Computed values

Within r2SCAN, fcc Cu(100) under a thin melt-quenched SiO2 layer deposited with about 4 extra O atoms per nm² (layer of 42 atoms per nm², mean of 2 samples, 102 Å² surface cell) (remark: a learned potential made the layer) is found to have a mean Cu-O nearest-neighbour distance for bonds between added atoms and the substrate of 2.02 Å and a mean Cu-Si nearest-neighbour distance for bonds between added atoms and the substrate of 2.90 Å.